Relaxed structures from a DFT study of one Ar atom in amorphous ZrSiO4

They can include metastable forms, forms that only their symmetry keeps from distorting, and reference structures, such as a clean host or a free molecule. Many lattices were held, and may come from another functional. Learned potentials proposed many of the starting structures, and made any amorphous part.

A cell of the film with one added Ar (1 Ar, 72 O, 18 Si and 18 Zr atoms), relaxed in r2SCAN+rVV10:
109
Lattice="10.8465 -0.001 -0.0939 0.0028 11.5066 -0.1715 -0.0939 -0.1767 11.2405" pbc="T T T"
O 1.256 6.159 -0.1
Zr 10.647 0.461 0.025
Si 5.442 2.349 0.235
O 8.914 3.41 0.246
Si 2.345 7.394 0.309
O 9.139 8.533 0.262
O 6.29 6.549 0.5
O 6.639 1.316 0.571
O 3.642 6.544 0.736
O 9.022 5.835 0.987
O 7.692 10.483 1.055
O 9.195 1.05 1.27
Si 5.062 7 1.411
Zr 2.858 1.228 1.547
O 1.452 7.967 1.529
Si 7.687 0.578 1.564
O 1.876 2.946 1.613
O 4.81 2.852 1.646
Si 8.827 4.287 1.614
O 4.98 8.598 1.559
Si 8.692 9.348 1.625
Zr 0.157 6.145 1.806
O 0.788 0.591 2.017
O 3.45 10.84 1.986
O 7.402 4.035 2.276
O 10.032 10.103 2.316
O 10.295 4.243 2.372
O 8.019 8.319 2.631
Si 4.255 9.594 2.632
O 5.085 6.217 2.857
O 10.426 7.434 3.011
O 7.341 0.715 3.126
O 1.617 5.66 3.082
Si 0.024 11.397 3.089
Zr 5.521 4.058 3.15
Zr 1.6 3.606 3.427
O 3.285 8.521 3.453
Zr 1.155 8.747 3.55
O 5.402 10.153 3.589
O 2.756 1.819 3.826
O 3.549 4.376 3.844
O 1.21 10.678 3.909
O 9.964 0.845 4.094
O 5.302 2.023 4.143
Zr 3.353 6.412 4.205
O 8.441 5.736 4.325
Zr 8.891 7.66 4.355
Zr 6.168 0.179 4.647
O 8.635 3.086 4.748
O 6.295 4.353 4.91
Si 3.894 1.919 4.979
O 10.509 8.977 4.999
O 1.694 7.422 5.053
O 7.788 9.113 5.123
Si 9.081 1.613 5.197
O 0.781 3.112 5.219
Si 7.869 4.482 5.17
O 4.22 0.54 5.809
O 7.851 0.753 5.857
O 3.963 6.417 6.038
O 3.878 3.106 6.077
O 6.003 10.486 6.269
O 9.786 6.883 6.425
Si 7.165 9.389 6.54
O 9.924 1.713 6.633
Zr 0.512 8.081 6.612
Si 0.389 2.796 6.749
O 8.05 4.751 6.745
O 6.633 8.033 7.248
O 10.677 4.136 7.329
Si 4.412 3.33 7.586
O 8.248 10.054 7.595
O 1.457 2.055 7.671
O 2.313 8.376 7.664
Zr 4.655 -0.091 7.795
O 6.027 3.501 7.826
Zr 9.384 5.549 7.869
Zr 3.372 6.531 7.907
Zr 8.254 0.637 8.088
O -0.008 9.374 8.133
O 3.673 4.592 8.198
O 4.065 1.934 8.364
O 4.921 9.588 8.431
O 6.418 0.696 8.477
O 2.739 11.243 8.464
O 1.34 6.028 8.571
Si 5.855 8.302 8.68
O 8.312 2.764 9.036
O 4.937 7.027 9.009
Si 6.874 3.703 9.178
O 9.307 7.181 9.203
Zr 1.771 9.661 9.196
O 7.593 5.155 9.392
Zr 9.253 9.245 9.403
Zr 2.298 1.779 9.47
O 8.995 -0.154 9.802
O 10.297 4.567 9.796
Si 1.083 4.99 9.78
O 7.071 8.463 9.772
O 10.658 1.935 9.982
O 1.951 3.694 10.022
Si 9.579 3.105 10.1
O 2.549 8.241 10.381
O 5.981 3.281 10.459
O 0.118 9.888 10.549
Zr 7.85 6.74 10.763
O 3.949 1.512 10.948
Ar 5.017 10.398 10.931
O 1.744 0.45 10.987

A cell of the film with one added Ar (1 Ar, 72 O, 18 Si and 18 Zr atoms), relaxed in r2SCAN+rVV10:
109
Lattice="10.8453 0.2097 0.1719 0.2125 11.2093 -0.0007 0.1742 0.0019 11.5786" pbc="T T T"
O 3.529 1.148 0.18
Zr 4.025 7.826 0.217
O 3.202 9.642 0.243
O 9.424 1.025 0.638
O 1.158 0.344 0.747
Zr 10.402 5.247 0.831
Zr 7.107 10.244 0.794
Si 2.938 11.129 0.839
O 5.835 8.771 0.961
O 6.734 1.045 1.146
O 10.209 7.224 1.289
O 10.412 9.935 1.317
O 1.266 4.761 1.523
Si 10.555 0.304 1.553
O 7.863 5.537 1.749
Zr 6.525 7.111 1.909
O 4.943 2.464 2.03
Si 9.834 8.595 1.979
O 4.52 6.853 2.1
Ar 1.839 7.73 2.115
O 8.201 8.683 2.144
O 3.331 10.924 2.405
O 9.909 4.523 2.788
Si 8.309 4.615 3.014
O 6.712 10.511 3.014
O 10.397 0.798 3.076
Zr 6.446 1.331 3.093
O 7.525 3.186 3.188
Si 4.324 3.258 3.29
O 2.74 3.156 3.423
Zr 1.14 4.326 3.464
O 5.006 4.704 3.589
O 10.266 8.841 3.561
Si 3.263 10.128 3.801
O 3.851 8.662 3.916
O 6.355 7.514 4.024
Zr 4.294 6.702 4.224
O 1.671 10.006 4.245
O 7.979 0.724 4.375
O 7.919 5.305 4.445
O 2.399 5.733 4.351
Zr 8.133 9.856 4.369
O 5.209 2.409 4.485
Si 0.325 9.243 4.638
O 4.077 11.208 4.719
O 10.907 3.124 4.752
Zr 9.806 1.384 4.958
Zr 6.54 3.881 5.18
O 10.673 5.854 5.335
O 10.079 10.512 5.384
O 8.848 8.032 5.534
O 8.464 2.985 5.748
O 0.541 7.973 5.651
O 5.657 5.551 5.828
Zr 7.027 7.025 5.931
O 2.4 1.782 6.144
O 7.213 9.993 6.074
Si 3.474 0.557 6.164
Si 9.975 7.095 6.25
O 3.574 7.152 6.187
Zr 9.988 4.108 6.347
Zr 1.809 6.247 6.328
O 1.337 4.153 6.633
O 8.686 6.002 6.914
O 3.007 10.486 6.871
O 4.747 1.126 6.975
O 10.463 1.679 6.989
O 6.274 3.279 7.201
Si 2.187 2.935 7.28
O 5.989 7.757 7.356
Si 7.505 10.513 7.604
O 7.712 0.869 7.663
O 10.758 6.846 7.74
Si 4.991 2.476 7.838
O 3.66 3.394 7.777
O 2.444 6.094 8.226
O 8.768 9.714 8.246
Si 0.207 1.202 8.311
O 9.348 3.864 8.263
Zr 4.295 7.238 8.258
Si 2.532 10.224 8.397
O 6.146 10.289 8.416
O 1.368 2.331 8.541
Zr 7.754 2.569 8.631
O 2.477 8.619 8.56
O 1.106 10.97 8.589
Zr 9.075 5.794 9.101
O 5.615 2.125 9.277
O 5.012 5.723 9.265
O 3.725 10.84 9.322
Zr 1.227 7.138 9.542
O 9.872 1.626 9.597
O 8.378 7.543 9.574
O 7.41 4.817 9.747
Si 9.12 8.993 9.672
Si 5.175 10.166 9.682
O 4.914 8.549 9.883
O 10.703 8.783 9.876
O 10.681 5.902 10.367
Si 5.969 5.222 10.476
O 7.751 2.2 10.643
O 2.647 6.981 10.898
O 8.51 9.804 10.925
O 5.918 10.922 10.911
Si 9.323 2.128 11.089
O 5.414 3.932 11.264
Zr 5.486 1.964 11.466
O 9.886 3.551 11.541
O 6.051 6.47 11.526

A cell of the film with one added Ar (1 Ar, 72 O, 18 Si and 18 Zr atoms), relaxed in r2SCAN+rVV10:
109
Lattice="10.8453 0.2097 0.1719 0.2125 11.2093 -0.0007 0.1742 0.0019 11.5786" pbc="T T T"
O 3.673 1.133 0.227
Zr 3.9 7.869 0.244
O 3.216 9.709 0.459
O 9.483 0.878 0.602
O 1.216 0.608 0.704
Zr 10.357 5.338 0.831
Si 2.941 11.252 0.917
Zr 7.144 10.06 0.965
O 5.982 8.494 1.126
O 6.801 0.929 1.191
O 10.264 7.387 1.226
O 1.232 4.885 1.488
Si 10.678 0.472 1.633
O 7.893 5.476 1.666
O 10.854 10.075 1.774
O 5.085 2.574 1.935
Zr 6.181 6.629 1.914
O 4.091 6.942 2.038
Si 10.172 8.665 2.177
O 8.602 9.09 2.47
O 3.115 11.148 2.526
O 9.933 4.567 2.805
Si 8.34 4.615 2.988
O 10.466 1.184 3.054
Zr 6.409 1.356 3.086
Si 4.45 3.506 3.097
O 6.559 10.528 3.094
O 7.582 3.187 3.202
O 5.158 4.987 3.155
O 2.871 3.399 3.256
Zr 1.14 4.391 3.41
O 10.976 8.401 3.585
O 3.678 8.769 3.811
O 6.174 7.515 3.92
Si 3.183 10.271 3.864
Zr 4.124 6.874 4.164
O 7.866 5.389 4.347
O 2.349 5.814 4.336
O 7.946 0.821 4.38
O 5.218 2.699 4.391
Zr 8.03 9.948 4.401
O 0.162 2.968 4.621
O 1.692 10.154 4.569
Si 0.408 9.177 4.678
O 4.184 11.254 4.712
Zr 9.826 1.481 4.925
O 10.038 10.466 5.057
Zr 6.676 3.893 5.218
O 10.655 5.862 5.228
O 8.822 8.032 5.347
O 8.583 3.119 5.737
O 5.614 5.51 5.715
Zr 6.944 7.04 5.787
O 0.436 8.03 5.892
O 7.139 10.052 6.137
Si 3.646 0.564 6.188
O 2.496 1.717 6.231
Si 9.909 7.069 6.155
O 3.509 7.23 6.164
Zr 1.781 6.243 6.306
Zr 10.155 4.168 6.437
O 1.513 4.144 6.573
O 4.951 1.235 6.847
O 8.578 6.122 6.86
O 3.335 10.453 6.945
O 10.46 1.791 6.988
O 5.931 7.793 7.236
Si 2.31 2.936 7.299
O 6.403 3.36 7.263
O 10.751 6.437 7.587
O 7.735 0.893 7.715
Si 7.353 10.591 7.659
Si 5.133 2.502 7.841
O 3.769 3.368 7.837
O 2.437 6.106 8.24
Zr 4.3 7.286 8.208
Si 0.26 1.277 8.277
O 9.369 3.977 8.303
O 1.172 11.03 8.323
O 8.456 9.683 8.415
Si 2.583 10.226 8.357
O 5.944 10.412 8.407
O 1.408 2.406 8.539
O 2.407 8.622 8.504
Zr 7.861 2.617 8.697
O 5.024 5.73 9.146
Zr 9.055 5.959 9.069
O 5.723 2.036 9.259
O 10.147 8.066 9.39
Zr 1.185 7.045 9.503
O 3.62 10.818 9.477
O 9.966 1.659 9.618
O 7.419 4.782 9.735
O 7.79 7.398 9.662
Si 8.706 8.745 9.706
Si 5.114 10.168 9.754
O 4.843 8.546 9.893
Si 5.926 5.159 10.365
O 10.685 5.774 10.363
Ar 0.774 9.625 10.639
O 7.841 2.183 10.7
O 2.486 7.067 10.964
O 5.977 10.77 10.986
O 5.383 3.835 11.105
O 8.587 9.523 11.111
Si 9.416 2.098 11.152
Zr 5.624 1.903 11.438
O 5.792 6.301 11.542
O 9.969 3.481 11.702

A cell of the film with one added Ar (1 Ar, 72 O, 18 Si and 18 Zr atoms), relaxed in r2SCAN+rVV10:
109
Lattice="10.8453 0.2097 0.1719 0.2125 11.2093 -0.0007 0.1742 0.0019 11.5786" pbc="T T T"
O 3.654 1.1 0.198
Zr 3.893 7.841 0.269
O 3.185 9.668 0.419
O 9.47 0.912 0.559
O 1.215 0.568 0.658
Zr 10.264 5.319 0.839
Si 2.931 11.209 0.881
Zr 7.109 10.029 0.978
O 6.788 0.885 1.231
O 10.067 7.309 1.201
O 5.982 8.425 1.164
O 10.856 9.932 1.332
Si 10.661 0.34 1.496
O 1.13 5.018 1.575
O 7.855 5.378 1.689
Zr 6.153 6.561 1.927
O 5.029 2.483 1.955
Si 10.144 8.666 2.03
O 4.09 6.862 2.059
O 8.624 9.173 2.433
O 3.168 11.098 2.49
O 9.889 4.429 2.785
O 10.431 0.885 3
Si 8.299 4.496 2.996
Zr 6.329 1.255 3.121
Si 4.398 3.436 3.097
O 6.475 10.44 3.122
O 7.509 3.089 3.216
O 2.81 3.367 3.195
O 5.141 4.901 3.183
Zr 1.107 4.373 3.43
O 10.995 8.462 3.418
O 3.636 8.703 3.811
Si 3.172 10.221 3.833
O 6.181 7.441 3.953
Zr 4.104 6.813 4.196
O 7.901 0.713 4.375
O 5.127 2.616 4.407
O 7.881 5.262 4.384
O 2.349 5.738 4.399
Zr 7.982 9.853 4.391
O 1.658 10.158 4.485
Si 0.404 9.142 4.578
O 4.15 11.17 4.742
O 10.94 3.087 4.759
Zr 9.811 1.327 4.875
O 9.993 10.356 5.036
Zr 6.603 3.798 5.21
O 10.66 5.83 5.316
O 8.809 7.949 5.351
O 8.502 2.949 5.735
O 5.589 5.436 5.715
Zr 6.951 6.933 5.815
O 0.476 7.987 5.758
O 2.459 1.764 6.091
Si 3.529 0.537 6.179
Si 9.913 7.073 6.198
O 3.507 7.193 6.192
O 7.184 9.911 6.181
Zr 10.023 4.08 6.327
Zr 1.75 6.236 6.368
O 1.363 4.126 6.631
O 8.617 5.984 6.848
O 4.83 1.127 6.922
O 10.434 1.47 6.924
O 3.09 10.498 6.956
Si 2.21 2.887 7.247
O 6.31 3.268 7.244
O 5.971 7.631 7.312
O 7.678 0.827 7.685
O 10.675 6.762 7.72
Si 7.457 10.472 7.68
O 3.669 3.311 7.816
Si 5.03 2.436 7.855
O 9.352 3.838 8.226
Zr 4.277 7.208 8.244
Si 0.184 1.099 8.256
O 2.408 6.08 8.251
O 1.334 2.239 8.437
O 8.711 9.722 8.389
Si 2.547 10.189 8.45
O 6.082 10.249 8.473
O 2.474 8.581 8.585
O 1.101 10.896 8.616
Zr 7.792 2.516 8.652
Zr 9.022 5.784 9.049
O 4.945 5.626 9.195
O 5.655 2.013 9.274
O 3.704 10.775 9.442
O 9.861 1.607 9.548
Zr 1.174 7.108 9.577
O 8.315 7.502 9.611
O 7.367 4.776 9.713
Si 9.075 8.94 9.774
Si 5.16 10.084 9.767
O 4.874 8.466 9.928
O 10.669 8.742 9.874
O 10.599 5.879 10.348
Si 5.886 5.101 10.398
O 7.783 2.145 10.673
Ar 2.406 3.725 10.75
O 2.49 7.03 11.024
O 5.946 10.729 11.025
Si 9.371 2.085 11.086
O 8.541 9.663 11.11
O 5.428 3.79 11.194
Zr 5.62 1.841 11.461
O 5.815 6.28 11.531
O 9.912 3.505 11.564

A cell of the film with one added Ar (1 Ar, 72 O, 18 Si and 18 Zr atoms), relaxed in r2SCAN+rVV10:
109
Lattice="11.8023 -0.2052 0.0199 -0.2022 11.2894 0.054 0.0179 0.0554 11.0866" pbc="T T T"
Zr 11.607 2.741 0.127
O 4.189 4.366 0.082
Zr 6.127 5.449 0.167
O 0.053 8.474 0.157
Si 11.027 9.649 0.181
O 1.604 6.025 0.344
O 9.703 6.452 0.413
O 3.813 9.181 0.542
Zr 8.068 8.193 0.828
O 9.557 9.487 0.837
O 9.968 2.035 0.918
O 0.066 10.934 1.042
Si 8.395 1.696 1.144
O 1.392 2.038 1.19
O 7.318 6.285 1.571
Si 4.082 4.121 1.674
Si 1.273 0.551 1.821
O 7.741 3.062 1.809
O 0.307 4.283 1.879
Si 1.299 5.633 1.896
O 4.582 2.637 2
Si 9.95 6.134 1.978
O 5.185 5.196 2.146
O 2.754 -0.03 2.194
O 8.185 0.508 2.214
O 11.566 6.355 2.249
O 2.624 4.488 2.282
O 6.884 8.613 2.446
Zr 3.76 9.385 2.464
O 9.452 4.815 2.734
O 9.374 7.497 2.708
O 1.998 6.826 2.838
O 5.143 10.767 2.836
O 0.529 0.991 3.24
Si 8.287 3.768 3.188
Zr 4.2 1.216 3.267
Zr 1.21 3.146 3.444
Zr 6.23 6.587 3.367
Zr 7.223 10.419 3.428
O 4.528 7.772 3.46
Zr 0.353 8.097 3.592
O 11.325 9.683 3.677
O 7.053 4.523 3.904
O 2.261 9.114 3.926
O 2.772 2.182 4.113
O 8.88 2.69 4.245
Si 8.962 7.896 4.296
O 8.71 9.463 4.306
Si 11.473 11.066 4.487
O 11.459 2.96 4.629
O 5.679 1.939 4.743
Zr 3.082 6.793 4.704
O 7.653 7.06 4.694
O 1.791 4.803 4.767
O 4.841 5.657 4.847
O 10.352 0.577 4.893
O 10.342 7.438 5.023
Si 10.144 2.181 5.155
O 3.982 11.23 5.201
O 0.968 7.343 5.254
O 6.642 10.922 5.276
Zr 5.738 3.957 5.495
O 0.779 11.058 5.622
Si 5.633 0.55 5.665
Zr 2.431 10.007 5.972
Si 1.388 4.884 6.342
O 3.408 8.147 6.25
O 4.165 3.427 6.545
O 10.023 2.492 6.718
O 2.524 6.029 6.774
O 6.98 4.236 6.947
O 11.715 5.116 6.864
Zr 11.318 7.532 6.879
O 1.629 3.471 7.182
O 10.359 9.27 7.248
O 5.628 0.858 7.265
O 1.329 8.668 7.397
Si 2.517 7.512 7.657
O 3.243 10.644 7.652
Si 3.179 3.25 7.786
O 7.697 6.556 7.911
Zr 10.869 3.573 8.158
Si 7.653 4.927 8.246
Si 4.352 0.479 8.261
O 3.481 1.828 8.513
O 9.123 4.365 8.541
O 6.402 8.994 8.474
O 8.634 11.041 8.514
O 10.671 6.884 8.598
Si 9.736 9.857 8.612
O 3.32 4.447 8.832
O 3.743 7.671 8.781
Si 7.505 7.859 8.824
O 1.541 6.749 8.94
O 8.853 8.615 9.323
O 11.491 2.124 9.392
O 6.741 4.681 9.569
O 4.937 11.103 9.581
O 10.85 10.229 9.735
Zr 7.032 11.176 9.674
Zr 3.116 5.944 10.042
Zr 5.008 8.745 10.118
Ar 1.924 11 10.064
O 11.426 4.526 10.168
Zr 11.59 6.565 10.249
O 6.955 7.311 10.298
O 7.689 1.369 10.827
O 4.678 6.883 10.977
O 6.782 9.752 11.024

A cell of the film with one added Ar (1 Ar, 72 O, 18 Si and 18 Zr atoms), relaxed in r2SCAN+rVV10:
109
Lattice="11.8023 -0.2052 0.0199 -0.2022 11.2894 0.054 0.0179 0.0554 11.0866" pbc="T T T"
O 4.16 4.327 0.092
Zr 6.065 5.515 0.169
O 1.455 5.694 0.299
O 9.58 6.876 0.293
Zr 11.519 3.068 0.431
O 10.595 4.876 0.443
O 3.756 9.207 0.574
O 10.037 1.862 0.79
Zr 8.149 8.291 0.83
O 9.687 9.58 0.821
O 0.368 10.846 0.816
Si 8.444 1.59 1.093
O 1.356 2.106 1.158
O 7.303 6.317 1.529
Si 1.341 0.582 1.719
Si 4.091 4.104 1.683
Si 10.001 6.016 1.683
O 7.874 2.99 1.758
Si 1.284 5.59 1.947
O 4.63 2.648 2.072
O 5.173 5.21 2.134
O 11.611 6.415 2.094
O 2.828 0.055 2.171
O 8.219 0.432 2.198
O 0.3 4.265 2.229
O 2.629 4.439 2.283
O 6.929 8.622 2.484
Zr 3.767 9.401 2.492
O 9.454 7.44 2.618
O 9.412 4.9 2.719
O 2.016 6.8 2.813
O 5.191 10.743 2.896
O 0.537 0.951 3.145
Si 8.352 3.757 3.131
Zr 4.298 1.184 3.302
Zr 6.27 6.578 3.334
O 4.56 7.779 3.459
Zr 0.319 8.072 3.546
O 11.302 9.665 3.532
Zr 7.279 10.384 3.501
Zr 1.346 3.073 3.571
O 7.048 4.417 3.829
O 2.265 9.108 3.896
O 2.873 2.079 4.237
O 9.04 2.722 4.181
Si 9.024 7.795 4.186
O 8.76 9.368 4.307
Si 11.46 11.027 4.379
O 7.732 6.95 4.636
O 1.95 4.794 4.748
Zr 3.118 6.833 4.696
O 5.745 1.833 4.812
O 11.64 2.832 4.805
O 4.859 5.649 4.831
O 10.374 0.561 4.882
O 10.403 7.378 4.971
Si 10.212 2.175 5.178
O 1.009 7.372 5.227
O 4.005 11.133 5.273
Zr 5.749 3.927 5.424
O 6.674 10.831 5.372
O 0.744 10.957 5.517
Si 5.651 0.451 5.748
Zr 2.4 9.992 6
Si 1.505 4.858 6.303
O 3.411 8.176 6.287
O 4.271 3.304 6.553
O -0.026 5.318 6.575
O 9.963 2.6 6.712
O 2.556 6.053 6.767
Zr 11.352 7.393 6.838
O 6.956 4.281 6.88
O 1.774 3.509 7.17
O 10.349 9.073 7.282
O 5.587 0.715 7.367
O 1.285 8.596 7.424
Si 2.512 7.494 7.689
O 3.001 10.728 7.749
Si 3.291 3.266 7.807
O 7.571 6.597 7.901
Ar 0.456 1.113 8.04
Zr 10.651 4.008 7.966
Si 7.458 4.98 8.24
Si 4.244 0.45 8.348
O 8.591 10.956 8.441
O 10.685 6.334 8.486
O 6.368 9.063 8.482
O 3.513 1.873 8.628
Si 9.699 9.784 8.576
O 8.885 4.365 8.651
O 3.518 4.528 8.757
O 3.701 7.68 8.83
Si 7.431 7.891 8.837
O 1.508 6.649 8.953
O 8.847 8.543 9.307
O 6.491 4.75 9.506
O 11.709 3.579 9.582
O 10.825 10.248 9.647
Zr 6.955 11.168 9.572
O 4.807 11.024 9.651
Zr 3.088 5.886 10.051
Zr 4.97 8.764 10.174
Zr 11.508 6.454 10.302
O 6.845 7.38 10.305
O 7.704 1.3 10.781
O 0.087 8.488 10.934
O 4.567 6.894 11.047
O 6.79 9.807 10.989
Si 11.133 9.712 11.149

A cell of the film with one added Ar (1 Ar, 72 O, 18 Si and 18 Zr atoms), relaxed in r2SCAN+rVV10:
109
Lattice="11.8023 -0.2052 0.0199 -0.2022 11.2894 0.054 0.0179 0.0554 11.0866" pbc="T T T"
Zr 11.61 2.723 0.105
O 0.13 8.44 0.106
Si 11.151 9.641 0.08
Zr 6.161 5.46 0.215
O 4.252 4.304 0.264
Ar 4.63 1.419 0.356
O 1.609 5.988 0.355
O 9.725 6.464 0.394
O 3.882 9.152 0.611
Zr 8.139 8.257 0.802
O 9.682 9.511 0.772
O 0.297 10.956 0.79
O 9.945 2.04 0.871
Si 8.365 1.71 1.06
O 1.465 2.078 1.141
O 7.347 6.337 1.592
Si 1.334 0.578 1.743
O 7.713 3.1 1.721
O 0.285 4.275 1.866
Si 4.107 4.297 1.881
Si 1.277 5.636 1.911
Si 9.943 6.146 1.962
O 2.781 0.01 2.234
O 8.129 0.542 2.151
O 5.07 5.546 2.167
O 2.576 4.521 2.349
O 11.563 6.355 2.255
O 6.911 8.686 2.423
Zr 3.782 9.448 2.517
O 4.701 3.042 2.674
O 9.437 4.824 2.706
O 9.383 7.528 2.672
O 2.001 6.841 2.841
O 5.148 10.852 2.897
O 0.456 0.992 3.097
Si 8.248 3.79 3.127
Zr 4.184 1.275 3.399
Zr 1.184 3.15 3.449
Zr 6.258 6.696 3.4
Zr 7.222 10.471 3.431
O 11.311 9.686 3.471
O 4.57 7.898 3.595
Zr 0.367 8.107 3.573
O 7.021 4.563 3.843
O 2.247 9.128 3.934
O 2.622 2.042 4.194
O 8.814 2.699 4.192
Si 9.001 7.952 4.261
O 8.753 9.519 4.252
Si 11.406 11.049 4.33
O 11.394 2.971 4.558
Zr 3.093 6.835 4.726
O 7.714 7.116 4.715
O 10.298 0.579 4.76
O 1.799 4.76 4.803
O 5.7 1.857 4.871
O 4.841 5.687 4.871
O 10.391 7.478 4.957
Si 10.092 2.175 5.082
O 0.986 7.347 5.254
O 6.628 10.82 5.327
O 3.947 11.19 5.264
Zr 5.718 3.95 5.447
O 0.662 10.985 5.504
Si 5.626 0.446 5.737
Zr 2.32 9.998 5.987
O 3.378 8.184 6.291
Si 1.428 4.86 6.38
O 4.185 3.376 6.558
O 10.008 2.457 6.655
O -0.069 5.277 6.843
O 2.55 6.028 6.788
O 6.927 4.248 6.931
Zr 11.309 7.473 6.852
O 10.3 9.187 7.197
O 1.682 3.475 7.261
O 5.588 0.684 7.354
O 1.276 8.614 7.427
Si 2.51 7.503 7.689
O 2.96 10.706 7.717
Si 3.237 3.222 7.834
O 7.71 6.531 7.93
Zr 10.836 3.528 8.132
Si 7.62 4.901 8.245
Si 4.24 0.382 8.303
O 9.083 4.298 8.513
O 6.443 8.972 8.471
O 8.654 10.984 8.514
O 3.513 1.805 8.594
O 10.682 6.827 8.581
Si 9.758 9.796 8.583
O 3.727 7.689 8.812
Si 7.533 7.833 8.843
O 3.455 4.405 8.888
O 1.57 6.68 8.955
O 8.893 8.572 9.347
O 11.452 2.093 9.371
O 4.828 10.88 9.544
O 6.732 4.687 9.591
O 10.949 10.165 9.619
Zr 6.996 11.16 9.563
O 11.426 4.491 10.14
Zr 3.137 5.898 10.074
Zr 5.027 8.728 10.133
Zr 11.607 6.53 10.231
O 6.982 7.321 10.329
O 7.681 1.36 10.732
O 4.7 6.837 10.927
O 6.838 9.795 10.975

A cell of the film with one added Ar (1 Ar, 72 O, 18 Si and 18 Zr atoms), relaxed in r2SCAN+rVV10:
109
Lattice="11.8023 -0.2052 0.0199 -0.2022 11.2894 0.054 0.0179 0.0554 11.0866" pbc="T T T"
Zr 11.663 2.742 0.112
O 4.221 4.414 0.101
O 0.097 8.475 0.083
Si 11.125 9.68 0.088
Zr 6.131 5.563 0.175
O 1.604 6.015 0.33
O 9.686 6.495 0.397
O 3.805 9.192 0.577
Zr 8.108 8.306 0.83
O 9.666 9.541 0.799
O 0.3 10.959 0.82
O 10.113 1.987 1.03
Si 8.542 1.61 1.213
O 1.49 2.085 1.164
O 7.32 6.374 1.58
Si 1.368 0.576 1.743
Si 4.108 4.158 1.688
O 7.822 2.984 1.811
O 0.318 4.285 1.879
Si 1.301 5.635 1.884
Si 9.927 6.163 1.96
O 4.62 2.686 2.054
O 5.196 5.253 2.149
O 2.834 0.017 2.188
O 11.554 6.36 2.214
O 8.288 0.463 2.319
O 2.64 4.503 2.28
O 6.923 8.682 2.473
Zr 3.792 9.415 2.488
O 9.408 4.854 2.724
O 9.387 7.545 2.693
O 1.99 6.828 2.823
O 5.175 10.805 2.904
O 0.55 0.971 3.141
Si 8.282 3.759 3.187
Zr 4.231 1.246 3.308
Zr 1.228 3.136 3.417
Zr 6.237 6.595 3.382
O 4.544 7.783 3.485
O 11.298 9.681 3.528
Zr 7.237 10.432 3.533
Zr 0.346 8.096 3.557
O 7.012 4.473 3.893
O 2.253 9.126 3.885
O 2.778 2.188 4.143
O 8.897 2.722 4.271
Si 8.975 7.889 4.293
O 8.711 9.448 4.403
Si 11.454 11.047 4.367
O 11.486 2.938 4.607
O 1.788 4.813 4.741
Zr 3.069 6.787 4.693
O 7.689 7.016 4.686
O 10.349 0.574 4.794
O 5.645 1.911 4.856
O 4.82 5.638 4.854
O 10.368 7.42 4.983
Si 10.168 2.168 5.133
O 0.978 7.363 5.232
O 3.922 11.201 5.257
O 6.6 10.896 5.382
Zr 5.699 3.959 5.542
O 0.717 10.995 5.533
Si 5.568 0.502 5.752
Zr 2.36 9.965 5.96
O 3.383 8.132 6.242
Si 1.376 4.874 6.314
O 10.071 2.44 6.706
O 4.179 3.421 6.693
O 11.707 5.12 6.839
O 2.523 5.997 6.775
Zr 11.291 7.511 6.865
O 6.954 4.334 6.957
O 1.574 3.432 7.111
O 10.304 9.239 7.225
O 5.5 0.752 7.361
O 1.286 8.617 7.388
Si 2.499 7.489 7.654
O 3.055 10.527 7.731
Si 3.069 3.165 7.821
O 7.737 6.658 7.896
Zr 10.878 3.562 8.139
Si 7.686 5.03 8.222
Si 4.181 0.353 8.314
O 3.26 1.687 8.481
O 9.133 4.395 8.463
O 6.419 9.072 8.484
O 8.605 11.035 8.506
O 10.652 6.872 8.589
Si 9.735 9.872 8.592
O 3.742 7.636 8.762
Si 7.514 7.932 8.843
O 1.531 6.725 8.933
O 3.105 4.291 8.955
O 11.492 2.121 9.384
O 8.872 8.653 9.371
O 6.808 4.852 9.573
O 10.911 10.252 9.646
O 4.786 10.959 9.618
Zr 6.99 11.205 9.638
Ar 5.622 2.409 9.99
Zr 3.1 5.923 10.029
Zr 4.978 8.783 10.117
O 11.399 4.518 10.166
Zr 11.578 6.56 10.235
O 6.936 7.406 10.314
O 7.947 1.199 10.877
O 4.639 6.915 10.973
O 6.77 9.814 11.024
